Relaxed structures from a DFT study of these cases:
- an O vacancy with added 2 H near the interface of amorphous Al2O3 on SnO(001)
- an O vacancy near the interface of amorphous Al2O3 on SnO(001)

They can include metastable forms and reference structures, such as a clean host or a free molecule. Learned potentials proposed many of the starting structures, and made any amorphous part.

A periodic cell (Al50H2O122Sn48), relaxed in r2SCAN+rVV10:
222
Lattice="10.7281 0 0 0 10.7281 0 0 0 28.4067" pbc="T T T"
Sn 9.835 4.715 1.635
Sn 7.113 7.414 1.635
Sn 9.668 10.103 1.647
Sn 1.643 2.012 1.7
Sn 6.979 2.003 1.661
Sn 4.415 4.662 1.661
Sn 1.797 7.42 1.833
Sn 4.263 10.027 1.868
O 8.407 3.382 2.726
O 5.836 6.011 2.762
O 8.522 6.066 2.79
O 5.711 8.688 2.837
O 0.343 8.768 2.792
O 5.589 0.647 2.871
O 0.231 0.706 2.856
O 2.895 0.668 2.95
O 8.258 0.716 2.873
O 3.04 3.342 2.86
O 5.719 3.33 2.902
O 0.35 3.39 2.918
O 3.16 6.024 2.879
O 0.495 6.08 2.851
O 8.399 8.755 2.884
O 3.025 8.692 3.122
Sn 7.133 4.701 3.93
Sn 4.331 2.028 4.039
Sn 9.662 2.051 3.978
Sn 1.744 4.679 4.019
Sn 4.489 7.307 4.046
Sn 9.773 7.401 3.968
Sn 7.024 10.065 4.01
Sn 1.564 10.092 4.073
Sn 1.649 1.921 6.499
Sn 7.015 1.967 6.5
Sn 4.418 4.636 6.5
Sn 9.788 4.609 6.476
Sn 1.768 7.288 6.485
Sn 7.135 7.342 6.484
Sn 4.352 9.999 6.494
Sn 9.712 9.969 6.504
O 8.329 0.608 7.638
O 3.026 3.274 7.6
O 8.393 3.292 7.633
O 0.443 5.93 7.608
O 5.814 5.998 7.613
O 8.487 5.967 7.639
O 0.383 8.606 7.602
O 5.763 8.689 7.585
O 0.295 0.553 7.668
O 2.968 0.597 7.675
O 5.645 0.629 7.652
O 0.328 3.233 7.663
O 5.712 3.316 7.707
O 3.114 5.97 7.667
O 3.073 8.646 7.679
O 8.441 8.646 7.736
Sn 4.328 1.944 8.784
Sn 9.703 1.918 8.784
Sn 1.744 4.599 8.792
Sn 7.116 4.657 8.77
Sn 4.457 7.306 8.793
Sn 9.825 7.272 8.784
Sn 1.677 9.943 8.792
Sn 7.031 10.001 8.795
H 4.035 4.977 9.92
Sn 1.994 7.063 11.243
Sn 1.702 1.688 11.343
Sn 7.031 1.883 11.302
Sn 9.839 4.436 11.291
Sn 9.722 9.903 11.287
Sn 4.771 4.266 11.436
Sn 7.191 7.26 11.373
Sn 4.393 9.886 11.417
O 0.451 8.448 12.254
O 8.328 0.503 12.414
O 3.184 2.973 12.416
O 3.354 5.679 12.408
O 0.654 5.77 12.399
O 8.7 5.929 12.354
O 0.272 0.419 12.492
O 0.374 3.094 12.506
O 8.276 3.225 12.523
O 5.824 8.67 12.545
O 2.944 0.323 12.569
O 5.656 0.739 12.578
O 6.029 5.873 12.552
O 3.138 8.376 12.554
O 8.53 8.572 12.655
Sn 9.982 7.166 13.352
Sn 1.936 4.394 13.526
Sn 9.72 1.815 13.659
Sn 4.514 7.094 13.701
Sn 1.654 9.731 13.65
Sn 7.096 9.982 13.695
H 5.715 3.311 13.801
Sn 4.262 1.739 13.891
Sn 7.248 4.61 13.889
O 10.531 4.566 15.614
Al 10.465 6.529 15.875
O 1.573 6.254 16.046
O 3.151 8.802 16.399
Al 1.423 4.528 16.523
O 0.165 8.197 16.658
O 9.002 6.073 16.909
Al 1.946 7.718 16.937
O 2.658 3.494 17.027
Al 9.58 4.395 17.094
O 8.944 0.054 17.29
O 0.616 1.633 17.277
O 8.683 2.976 17.556
O 5.874 4.053 17.639
Al 9.927 9.299 17.622
Al 3.923 9.796 17.565
Al 2.241 2.011 17.797
O 3.445 0.713 17.875
Al 9.752 1.532 17.859
O 0.336 4.706 18.045
O 8.364 8.549 17.95
O 5.705 9.413 17.959
Al 7.387 10.223 18.163
Al 7.015 2.983 18.357
Al 8.411 6.858 18.372
O 4.417 6.693 18.468
O 1.779 7.106 18.636
O 6.754 1.241 18.678
O 6.808 6.645 18.902
Al 5.788 5.15 18.997
Al 5.581 7.912 18.958
O 3.104 9.322 19.083
O 0.031 9.439 19.195
Al 0.544 5.918 19.355
O 9.64 1.255 19.58
O 9.503 6.189 19.578
O 2.243 1.947 19.66
Al 3.281 6.165 19.674
Al 3.059 0.282 19.805
O 7.131 4.085 19.785
Al 1.63 8.58 19.916
O 7.728 10.127 19.951
O 1.938 5.018 20.177
O 4.616 5.152 20.413
Al 9.583 10.088 20.435
Al 6.471 0.788 20.45
O 4.607 0.59 20.636
O 5.723 8.406 20.688
Al 2.137 3.312 20.792
O 0.587 7.285 20.764
O 3.036 7.365 21.014
Al 10.024 2.04 21.059
O 1.933 10.006 21.071
O 8.981 8.478 21.294
O 6.285 2.305 21.407
Al 9.454 6.691 21.353
Al 7.267 9.012 21.521
O 0.615 3.067 21.585
Al 7.285 3.895 21.558
O 10.097 0.414 21.816
O 3.602 3.174 21.786
O 8.887 3.16 21.815
O 7.9 5.814 21.882
Al 4.496 7.931 21.896
Al 4.664 1.799 21.954
Al 1.522 6.438 22.067
O 6.895 10.688 22.089
Al 4.379 4.849 22.208
O 10.617 5.597 22.342
O 5.022 6.5 22.717
Al 2.131 9.494 22.732
Al 10.145 3.914 22.919
O 2.665 5.294 22.885
O 3.892 9.223 22.95
O 6.052 4.329 22.997
Al 6.764 6.347 23.133
O 6.943 8.243 23.084
O 1.526 7.858 23.216
Al 10.535 0.584 23.531
O 4.424 1.083 23.544
Al 7.42 0.612 23.605
O 1.398 10.626 23.831
O 10.526 2.304 23.917
O 7.325 2.27 24.113
O 8.983 10.682 24.114
O 9.145 4.406 24.332
Al 4.7 9.979 24.348
O 4.031 3.676 24.635
Al 2.689 4.828 24.617
Al 5.897 3.354 24.664
O 7.176 6.626 24.839
O 6.447 10.398 24.812
Al 1.478 7.45 24.924
Al 6.964 8.44 24.891
Al 3.767 1.833 25.084
O 1.103 4.303 25.183
O 5.166 8.403 25.244
Al 8.42 2.985 25.418
O 2.92 6.44 25.398
O 10.7 6.726 25.449
Al 0.52 2.546 25.565
O 3.633 10.614 25.624
O 2.129 1.84 25.689
Al 10.117 5.031 25.69
Al 1.716 0.005 25.802
O 1.458 8.915 25.801
O 5.327 2.035 25.878
O 7.013 4.023 25.893
Al 9.127 10.598 25.904
O 10.723 0.592 25.962
O 8.5 8.861 26.015
Al 7.094 5.707 26.342
Al 4.35 7.207 26.291
Al 6.351 0.74 26.419
O 8.055 1.185 26.413
O 9.885 3.325 26.441
Al 9.621 7.552 26.661
O 8.801 5.975 26.85
O 5.575 6.22 26.987
O 3.453 8.241 27.427
Al 3.914 9.996 27.389
Al 1.629 8.688 27.592
O 5.563 10.492 27.575
O 2.157 10.409 27.678
O 10.706 8.152 27.877

A periodic cell (Al50H2O122Sn48, charge +1, net moment 1 μB), relaxed in r2SCAN+rVV10:
222
Lattice="10.7281 0 0 0 10.7281 0 0 0 28.4067" pbc="T T T"
Sn 1.773 2 1.717
Sn 7.105 1.956 1.681
Sn 4.512 4.618 1.686
Sn 9.931 4.718 1.653
Sn 7.149 7.37 1.663
Sn 9.745 10.093 1.664
Sn 1.834 7.409 1.849
Sn 4.339 9.975 1.871
O 8.541 3.362 2.749
O 5.893 5.952 2.829
O 8.576 6.045 2.816
O 0.379 8.776 2.842
O 5.701 0.583 2.874
O 0.347 0.714 2.861
O 8.37 0.698 2.948
O 3.175 3.316 2.925
O 5.853 3.267 2.925
O 0.484 3.398 2.925
O 3.213 5.994 2.868
O 0.543 6.089 2.919
O 5.75 8.626 2.895
O 8.436 8.732 2.881
O 3.01 0.644 2.987
O 3.056 8.658 3.156
Sn 9.79 2.047 3.991
Sn 1.842 4.671 4.04
Sn 7.231 4.655 3.952
Sn 9.815 7.395 3.99
Sn 7.099 10.027 4.03
Sn 4.456 1.976 4.056
Sn 4.523 7.264 4.071
Sn 1.646 10.085 4.09
Sn 1.78 1.935 6.51
Sn 7.15 1.906 6.491
Sn 4.516 4.597 6.495
Sn 9.895 4.616 6.493
Sn 1.805 7.303 6.516
Sn 7.171 7.291 6.499
Sn 4.426 9.951 6.515
Sn 9.788 9.974 6.514
O 0.404 0.596 7.642
O 5.768 0.556 7.635
O 3.167 3.263 7.649
O 8.541 3.257 7.614
O 3.186 5.945 7.642
O 8.548 5.94 7.64
O 5.783 8.608 7.639
O 3.086 0.585 7.679
O 8.445 0.578 7.694
O 5.854 3.244 7.664
O 0.483 3.281 7.686
O 5.872 5.93 7.656
O 0.509 5.962 7.675
O 0.413 8.643 7.651
O 3.103 8.627 7.723
O 8.468 8.621 7.699
Sn 4.471 1.909 8.789
Sn 9.823 1.924 8.797
Sn 1.848 4.609 8.804
Sn 7.21 4.592 8.772
Sn 4.495 7.26 8.81
Sn 9.85 7.282 8.806
Sn 1.745 9.975 8.812
Sn 7.107 9.96 8.815
Sn 4.565 4.566 11.195
Sn 1.813 1.807 11.29
Sn 7.184 1.789 11.252
Sn 9.904 4.478 11.273
Sn 1.901 7.242 11.287
Sn 7.135 7.191 11.34
Sn 9.757 9.934 11.287
Sn 4.409 9.917 11.408
H 5.906 3.202 11.57
O 8.65 5.904 12.324
O 0.351 0.536 12.358
O 3.385 3.158 12.401
O 0.589 5.867 12.392
O 3.252 5.891 12.377
O 0.395 8.554 12.365
O 3.012 0.476 12.505
O 8.422 0.459 12.506
O 5.74 0.636 12.516
O 0.538 3.182 12.463
O 8.449 3.187 12.457
O 5.952 5.716 12.493
O 5.781 8.563 12.513
O 3.088 8.545 12.612
O 8.46 8.527 12.558
Sn 9.899 7.186 13.363
Sn 1.969 4.485 13.526
Sn 9.838 1.858 13.638
Sn 4.477 7.172 13.712
Sn 1.687 9.921 13.672
Sn 7.101 9.92 13.679
Sn 4.391 1.81 13.832
H 5.891 3.171 13.758
Sn 7.286 4.564 13.806
O 10.5 4.583 15.604
Al 10.421 6.544 15.882
O 1.53 6.273 16.039
O 3.105 8.814 16.369
Al 1.378 4.551 16.54
O 0.122 8.22 16.634
O 8.958 6.081 16.901
Al 1.903 7.737 16.937
O 2.611 3.495 16.986
Al 9.536 4.402 17.083
O 8.893 0.065 17.272
O 0.565 1.647 17.263
O 8.634 2.985 17.534
Al 3.875 9.807 17.547
O 5.824 4.06 17.628
Al 9.877 9.311 17.611
Al 9.702 1.541 17.847
Al 2.194 2.02 17.777
O 3.399 0.725 17.851
O 8.317 8.557 17.937
O 5.655 9.421 17.945
O 0.289 4.72 18.041
Al 7.337 10.233 18.154
Al 6.967 2.991 18.346
Al 8.361 6.867 18.366
O 4.36 6.71 18.456
O 1.722 7.12 18.627
O 6.706 1.25 18.666
O 6.756 6.653 18.887
Al 5.532 7.921 18.949
Al 5.743 5.156 18.989
O 3.042 9.337 19.058
O 10.707 9.451 19.185
Al 0.495 5.933 19.357
O 9.584 1.268 19.567
O 2.199 1.962 19.641
O 9.454 6.2 19.572
Al 3.236 6.177 19.67
Al 3.011 0.295 19.79
O 7.087 4.094 19.773
Al 1.578 8.595 19.908
O 7.677 10.136 19.942
O 1.893 5.029 20.166
Al 6.424 0.799 20.44
O 4.573 5.167 20.405
Al 9.53 10.098 20.426
O 4.559 0.601 20.624
O 5.675 8.415 20.679
Al 2.091 3.322 20.78
O 0.538 7.298 20.759
Al 9.974 2.055 21.043
O 2.988 7.379 21.006
O 1.888 10.019 21.061
Al 9.405 6.703 21.348
O 8.932 8.49 21.287
O 6.239 2.317 21.397
Al 7.239 3.908 21.548
Al 7.218 9.023 21.515
O 0.568 3.076 21.575
O 10.047 0.429 21.801
O 3.555 3.186 21.777
O 8.84 3.172 21.81
Al 4.617 1.811 21.941
O 7.852 5.826 21.876
Al 4.449 7.94 21.888
Al 1.474 6.452 22.062
O 6.849 10.7 22.083
Al 4.333 4.861 22.201
O 10.57 5.609 22.335
O 4.975 6.511 22.714
Al 2.086 9.508 22.723
Al 10.098 3.926 22.911
O 2.618 5.308 22.878
O 3.846 9.233 22.942
O 6.007 4.34 22.991
Al 6.717 6.359 23.129
O 6.895 8.256 23.081
O 1.48 7.873 23.212
Al 10.489 0.601 23.509
O 4.381 1.094 23.534
Al 7.379 0.627 23.595
O 1.348 10.639 23.825
O 10.482 2.316 23.915
O 7.284 2.283 24.113
O 8.944 10.699 24.11
O 9.105 4.422 24.331
Al 4.661 9.995 24.329
O 3.988 3.692 24.627
Al 2.645 4.843 24.61
Al 5.857 3.37 24.656
O 7.131 6.641 24.838
O 6.408 10.413 24.809
Al 1.438 7.466 24.919
Al 6.925 8.453 24.888
Al 3.724 1.853 25.069
O 1.063 4.317 25.185
O 5.126 8.424 25.251
Al 8.379 3.004 25.412
O 2.88 6.455 25.394
O 10.665 6.74 25.458
Al 0.477 2.559 25.562
O 3.586 10.621 25.605
O 2.087 1.852 25.682
Al 10.081 5.044 25.687
Al 1.669 0.023 25.785
O 1.41 8.933 25.799
O 5.282 2.049 25.869
O 6.97 4.038 25.892
Al 9.087 10.617 25.897
O 10.683 0.607 25.98
O 8.468 8.876 26.023
Al 7.056 5.723 26.34
Al 4.312 7.214 26.284
Al 6.307 0.755 26.407
O 8.011 1.196 26.418
O 9.843 3.34 26.442
Al 9.589 7.567 26.668
O 8.761 5.993 26.861
O 5.539 6.238 26.998
Al 3.876 10.002 27.342
O 3.41 8.248 27.425
Al 1.593 8.707 27.578
O 5.506 10.529 27.584
O 2.135 10.42 27.687
O 10.682 8.152 27.898

A periodic cell (Al50H2O122Sn48, charge +1, net moment 1 μB), relaxed in r2SCAN+rVV10:
222
Lattice="10.7281 0 0 0 10.7281 0 0 0 28.4067" pbc="T T T"
Sn 9.993 4.724 1.623
Sn 7.147 7.396 1.635
Sn 9.71 10.101 1.641
Sn 1.795 2.034 1.698
Sn 7.123 1.98 1.656
Sn 4.569 4.664 1.661
Sn 1.832 7.449 1.84
Sn 4.301 10.028 1.864
O 8.602 3.365 2.7
O 8.618 6.051 2.736
O 5.678 0.627 2.84
O 0.332 0.73 2.792
O 5.934 5.994 2.842
O 3.252 6.054 2.81
O 5.708 8.668 2.844
O 0.338 8.79 2.824
O 8.353 0.703 2.934
O 5.916 3.306 2.914
O 0.544 3.411 2.932
O 3.236 3.37 2.882
O 0.583 6.105 2.91
O 8.396 8.733 2.879
O 2.99 0.7 3.002
O 3.018 8.711 3.152
Sn 7.296 4.68 3.92
Sn 4.481 2.028 4.037
Sn 9.81 2.055 3.961
Sn 1.899 4.706 4.016
Sn 4.526 7.309 4.047
Sn 9.807 7.398 3.962
Sn 7.066 10.05 4.006
Sn 1.607 10.123 4.072
Sn 7.174 1.931 6.476
Sn 1.819 1.97 6.508
Sn 9.979 4.609 6.484
Sn 4.598 4.655 6.493
Sn 1.793 7.328 6.51
Sn 7.171 7.312 6.496
Sn 4.386 10.026 6.503
Sn 9.747 9.959 6.51
O 0.381 0.595 7.601
O 5.752 0.614 7.616
O 3.247 3.324 7.622
O 8.628 3.251 7.604
O 8.607 5.94 7.574
O 3.237 6.005 7.618
O 5.733 8.678 7.628
O 3.062 0.64 7.724
O 8.421 0.574 7.706
O 5.941 3.299 7.687
O 0.566 5.956 7.708
O 5.925 5.995 7.736
O 0.356 8.634 7.673
O 3.058 8.677 7.729
O 0.571 3.271 7.761
O 8.407 8.617 7.755
Sn 9.857 1.913 8.769
Sn 4.512 1.985 8.802
Sn 1.939 4.645 8.8
Sn 7.303 4.612 8.768
Sn 4.486 7.337 8.787
Sn 9.832 7.258 8.809
Sn 1.707 10.004 8.798
Sn 7.06 9.985 8.797
Sn 4.65 4.739 11.143
Sn 7.304 1.726 11.246
Sn 10.025 4.417 11.238
Sn 1.877 7.296 11.24
Sn 9.766 9.838 11.197
Sn 1.914 1.858 11.265
Sn 4.39 10.041 11.412
Sn 6.98 7.145 11.534
O 0.405 0.482 12.224
O 3.508 3.279 12.326
O 8.426 0.314 12.409
O 8.722 2.982 12.36
O 8.678 5.66 12.428
O 0.664 5.865 12.402
O 3.399 6.042 12.38
O 0.304 8.512 12.367
O 5.785 0.786 12.53
O 0.708 3.156 12.497
H 6.161 3.888 12.483
O 2.946 8.716 12.532
O 8.382 8.382 12.637
O 5.648 8.735 12.575
O 3.052 0.648 12.722
Sn 9.885 7.104 13.371
Sn 2.084 4.554 13.514
Sn 10.009 1.789 13.595
Sn 4.428 1.931 13.746
O 6.409 6.355 13.674
Sn 7.133 9.922 13.687
Sn 1.581 9.967 13.658
Sn 7.514 4.351 13.783
Sn 4.255 7.46 13.855
H 6.807 6.833 14.421
O 10.515 4.551 15.604
Al 10.42 6.519 15.892
O 1.529 6.261 16.057
O 3.064 8.829 16.383
Al 1.376 4.54 16.558
O 0.1 8.196 16.641
O 8.934 6.044 16.882
O 2.601 3.466 16.974
Al 1.881 7.731 16.957
Al 9.533 4.369 17.076
O 8.879 0.044 17.282
O 0.549 1.635 17.277
O 8.626 2.963 17.544
O 5.813 4.047 17.633
Al 9.858 9.288 17.621
Al 3.857 9.799 17.567
O 3.392 0.718 17.849
Al 2.179 2.002 17.788
Al 9.687 1.517 17.865
O 8.296 8.529 17.921
O 5.638 9.402 17.943
O 0.276 4.714 18.041
Al 7.32 10.215 18.158
Al 6.955 2.973 18.349
Al 8.344 6.839 18.358
O 4.334 6.707 18.455
O 1.703 7.112 18.639
O 6.692 1.231 18.669
O 6.738 6.634 18.878
Al 5.733 5.134 19
Al 5.517 7.904 18.956
O 3.021 9.33 19.069
O 10.688 9.43 19.192
Al 0.481 5.92 19.368
O 9.568 1.245 19.583
O 2.185 1.946 19.647
O 9.438 6.188 19.568
Al 3.223 6.166 19.679
Al 2.991 0.28 19.812
O 7.076 4.075 19.777
Al 1.563 8.578 19.924
O 7.661 10.111 19.94
O 1.883 5.01 20.157
Al 6.41 0.782 20.446
O 4.561 5.158 20.409
Al 9.516 10.082 20.438
O 4.544 0.585 20.63
O 5.659 8.398 20.682
Al 2.076 3.308 20.787
O 0.521 7.279 20.767
O 2.97 7.37 21.011
Al 9.96 2.034 21.06
O 1.869 10.006 21.071
O 8.916 8.473 21.292
O 6.223 2.301 21.397
Al 9.384 6.686 21.352
Al 7.202 9.005 21.519
O 0.553 3.063 21.576
Al 7.224 3.89 21.555
O 10.036 0.408 21.815
O 3.543 3.173 21.775
O 8.825 3.156 21.814
Al 4.604 1.797 21.948
O 7.832 5.811 21.874
Al 4.434 7.928 21.898
Al 1.452 6.44 22.079
O 6.841 10.686 22.082
Al 4.317 4.845 22.209
O 10.55 5.591 22.336
O 4.956 6.495 22.718
Al 2.07 9.495 22.735
Al 10.081 3.91 22.921
O 2.599 5.292 22.879
O 3.831 9.222 22.947
O 5.992 4.325 22.991
Al 6.699 6.342 23.132
O 6.873 8.239 23.081
O 1.461 7.86 23.221
Al 10.473 0.582 23.53
O 4.363 1.081 23.538
Al 7.361 0.612 23.6
O 1.337 10.627 23.832
O 10.466 2.303 23.914
O 7.264 2.27 24.111
O 8.922 10.68 24.112
O 9.084 4.406 24.333
Al 4.641 9.979 24.341
O 3.97 3.678 24.624
Al 2.627 4.829 24.615
Al 5.837 3.354 24.661
O 7.118 6.625 24.838
O 6.388 10.399 24.809
Al 1.417 7.452 24.93
Al 6.906 8.438 24.891
Al 3.705 1.836 25.076
O 1.041 4.304 25.18
O 5.107 8.406 25.245
Al 8.358 2.985 25.418
O 2.86 6.441 25.397
O 10.641 6.726 25.457
Al 0.459 2.548 25.563
O 3.571 10.613 25.616
O 2.068 1.841 25.688
Al 10.057 5.03 25.692
Al 1.653 0.009 25.799
O 1.394 8.919 25.806
O 5.264 2.036 25.872
O 6.951 4.023 25.893
Al 9.065 10.599 25.901
O 10.662 0.593 25.965
O 8.443 8.86 26.022
Al 7.036 5.707 26.342
Al 4.292 7.207 26.288
Al 6.29 0.743 26.411
O 7.994 1.186 26.412
O 9.825 3.324 26.442
Al 9.565 7.552 26.67
O 8.741 5.974 26.861
O 5.518 6.224 26.99
O 3.396 8.243 27.425
Al 3.856 9.998 27.367
Al 1.573 8.692 27.593
O 5.497 10.508 27.58
O 2.106 10.412 27.685
O 10.655 8.144 27.892

A periodic cell (Al50H2O122Sn48, charge +1, net moment 1 μB), relaxed in r2SCAN+rVV10:
222
Lattice="10.7281 0 0 0 10.7281 0 0 0 28.4067" pbc="T T T"
Sn 6.946 2.067 1.625
Sn 4.413 4.746 1.63
Sn 9.844 4.784 1.602
Sn 7.122 7.486 1.603
Sn 9.66 10.157 1.622
Sn 1.613 2.081 1.676
Sn 1.809 7.497 1.831
Sn 4.243 10.102 1.847
O 8.389 3.445 2.671
O 5.854 6.087 2.742
O 0.195 0.774 2.846
O 8.224 0.777 2.834
O 3.02 3.423 2.819
O 0.512 6.149 2.841
O 8.541 6.129 2.768
O 0.345 8.838 2.787
O 5.714 8.764 2.806
O 5.552 0.723 2.87
O 2.86 0.75 2.935
O 5.702 3.406 2.886
O 0.333 3.458 2.917
O 3.18 6.105 2.875
O 8.402 8.816 2.88
O 3.026 8.773 3.134
Sn 9.625 2.12 3.94
Sn 7.139 4.766 3.888
Sn 9.777 7.464 3.946
Sn 4.301 2.111 4.008
Sn 1.745 4.749 3.993
Sn 4.508 7.387 4.023
Sn 7.009 10.133 3.981
Sn 1.546 10.172 4.057
Sn 4.453 4.733 6.448
Sn 9.77 4.687 6.431
Sn 1.8 7.427 6.449
Sn 1.593 2 6.47
Sn 6.964 2.027 6.481
Sn 7.159 7.428 6.485
Sn 4.334 10.092 6.498
Sn 9.683 10.054 6.508
O 2.995 3.388 7.507
O 8.265 0.676 7.648
O 8.369 3.355 7.573
O 0.491 6.037 7.55
O 8.535 6.033 7.644
O 3.175 6.072 7.649
O 5.859 6.086 7.629
O 0.392 8.705 7.587
O 5.765 8.767 7.586
O 0.222 0.658 7.697
O 2.9 0.697 7.656
O 5.586 0.709 7.695
O 0.305 3.35 7.686
O 5.688 3.404 7.702
O 3.089 8.738 7.718
O 8.445 8.721 7.778
Sn 1.741 4.727 8.655
Sn 9.639 2.015 8.774
Sn 4.264 2.068 8.767
Sn 7.126 4.719 8.756
Sn 4.488 7.393 8.787
Sn 9.852 7.35 8.771
Sn 1.655 10.041 8.794
Sn 7 10.087 8.805
H 2.262 4.137 10.881
Sn 1.468 1.733 11.307
Sn 6.959 1.939 11.282
Sn 9.816 4.494 11.274
Sn 9.706 9.928 11.318
Sn 4.768 4.684 11.389
Sn 2.018 7.338 11.354
Sn 7.175 7.407 11.351
Sn 4.383 10.135 11.471
O 2.661 3.66 11.653
O 8.259 0.543 12.367
O 0.658 5.865 12.392
O 0.5 8.541 12.403
O 5.855 8.791 12.435
O 0.198 3.108 12.513
O 8.184 3.277 12.473
O 8.724 5.89 12.519
O 0.183 0.443 12.561
O 6.087 6.025 12.615
O 3.369 6.08 12.603
O 5.628 0.791 12.718
O 2.837 0.894 12.747
O 8.559 8.57 12.656
O 3.16 8.819 12.694
H 4.69 3.391 13.19
Sn 10.018 7.226 13.419
Sn 1.915 4.535 13.469
Sn 9.599 1.872 13.679
Sn 7.08 10.062 13.715
Sn 7.38 4.786 13.784
Sn 4.558 7.413 13.812
Sn 1.644 10.015 13.799
Sn 4.282 1.744 14.128
O 10.546 4.528 15.603
Al 10.479 6.487 15.909
O 1.598 6.198 16.035
O 3.148 8.749 16.363
Al 1.419 4.483 16.555
O 0.182 8.143 16.664
O 2.656 3.41 16.94
O 8.994 6.011 16.895
Al 1.966 7.662 16.952
Al 9.581 4.336 17.09
O 0.598 1.607 17.253
O 8.944 10.724 17.274
O 8.674 2.925 17.536
Al 3.922 9.748 17.539
O 5.855 3.992 17.631
Al 9.927 9.243 17.626
O 3.437 0.662 17.835
Al 2.232 1.953 17.771
Al 9.739 1.477 17.851
O 8.364 8.489 17.928
O 5.7 9.358 17.937
O 0.336 4.665 18.039
Al 7.382 10.168 18.151
Al 7.005 2.928 18.346
O 4.394 6.653 18.448
Al 8.4 6.802 18.366
O 1.77 7.051 18.633
O 6.751 1.185 18.659
O 6.793 6.591 18.877
Al 5.57 7.86 18.946
Al 5.785 5.091 18.991
O 3.083 9.276 19.047
O 0.026 9.39 19.194
Al 0.541 5.872 19.37
O 9.629 1.208 19.569
O 2.243 1.902 19.628
O 9.497 6.137 19.568
Al 3.281 6.118 19.674
Al 3.051 0.231 19.79
O 7.133 4.036 19.767
Al 1.63 8.53 19.915
O 7.723 10.071 19.935
O 1.942 4.961 20.151
Al 6.467 0.738 20.436
O 4.619 5.112 20.405
Al 9.576 10.037 20.435
O 4.601 0.542 20.614
O 5.715 8.357 20.672
Al 2.132 3.259 20.776
O 0.582 7.234 20.758
Al 10.015 1.993 21.049
O 3.029 7.327 21.001
O 1.938 9.961 21.056
Al 9.439 6.641 21.349
O 8.973 8.428 21.285
O 6.279 2.259 21.384
Al 7.279 3.848 21.546
Al 7.258 8.964 21.511
O 0.607 3.021 21.562
O 10.094 0.368 21.807
O 3.597 3.128 21.767
O 8.88 3.115 21.804
Al 4.659 1.753 21.935
O 7.888 5.769 21.868
Al 4.492 7.887 21.89
Al 1.509 6.399 22.075
O 6.893 10.644 22.073
Al 4.371 4.801 22.204
O 10.607 5.55 22.33
O 5.01 6.453 22.709
Al 2.128 9.456 22.723
Al 10.135 3.869 22.911
O 2.655 5.252 22.874
O 3.888 9.182 22.937
O 6.046 4.283 22.982
Al 6.753 6.3 23.124
O 6.926 8.198 23.071
O 1.519 7.822 23.212
Al 10.529 0.545 23.525
O 4.42 1.042 23.526
Al 7.412 0.574 23.59
O 1.395 10.59 23.817
O 10.524 2.268 23.901
O 7.319 2.231 24.104
O 8.974 10.644 24.1
O 9.137 4.368 24.323
Al 4.696 9.94 24.333
O 4.026 3.641 24.615
Al 2.683 4.792 24.611
Al 5.891 3.315 24.653
O 7.166 6.585 24.828
O 6.441 10.36 24.799
Al 1.473 7.415 24.923
Al 6.956 8.399 24.881
Al 3.759 1.796 25.063
O 1.095 4.27 25.174
O 5.159 8.368 25.237
Al 8.41 2.948 25.411
O 2.916 6.404 25.394
O 10.695 6.691 25.446
Al 0.513 2.513 25.552
O 3.626 10.579 25.604
O 2.122 1.806 25.672
Al 10.11 4.995 25.68
O 1.449 8.884 25.794
Al 1.708 10.702 25.784
O 10.714 0.557 25.941
O 5.317 1.996 25.863
O 7.003 3.987 25.885
Al 9.117 10.562 25.89
O 8.492 8.824 26.005
Al 7.086 5.671 26.334
Al 4.345 7.175 26.289
Al 6.343 0.702 26.403
O 8.046 1.148 26.406
O 9.878 3.288 26.433
Al 9.614 7.519 26.655
O 8.792 5.941 26.846
O 5.574 6.194 26.991
O 3.446 8.214 27.423
Al 3.905 9.969 27.361
Al 1.618 8.668 27.584
O 5.553 10.46 27.568
O 2.151 10.388 27.662
O 10.695 8.125 27.875
